First-principles data

At the Boltzmann equation in PET-MAD, on a structure that the potential relaxed and DFT didn't level, BaAlAcO4 [P212121, orthorhombic] (temperature: 600) shows a MLIP-BTE ⟨κ_lat⟩ at 600 K of 1.21 W m-1 K-1, a MLIP-BTE lattice thermal conductivity κL in the best-conducting direction at 600 K of 1.31 W m-1 K-1, a lowest directional lattice thermal conductivity at 600 K from the Boltzmann transport equation with a machine-learning interatomic potential of 1.10 W m-1 K-1, a ratio of κL along the most conductive direction to that along the least conductive at 600 K (Boltzmann transport, ML interatomic potential) of 1.19, an orientation-averaged phonon thermal conductivity at 600 K excluding phonon-isotope scattering (BTE with MLIP force constants) of 1.21 W m-1 K-1 and a phonon ⟨Γ/ω⟩ at 600 K (MLIP, BTE) of 6.57 %. At the Boltzmann equation in PET-MAD, on a structure that the potential relaxed and DFT didn't level, Al2SiO5 [Pnma, orthorhombic] (temperature: 600) shows a MLIP-BTE ⟨κ_lat⟩ at 600 K of 8.10 W m-1 K-1, a MLIP-BTE lattice thermal conductivity κL in the best-conducting direction at 600 K of 11.38 W m-1 K-1, a lowest directional lattice thermal conductivity at 600 K from the Boltzmann transport equation with a machine-learning interatomic potential of 6.42 W m-1 K-1, a ratio of κL along the most conductive direction to that along the least conductive at 600 K (Boltzmann transport, ML interatomic potential) of 1.77, an orientation-averaged phonon thermal conductivity at 600 K excluding phonon-isotope scattering (BTE with MLIP force constants) of 8.11 W m-1 K-1 and a phonon ⟨Γ/ω⟩ at 600 K (MLIP, BTE) of 2.30 %.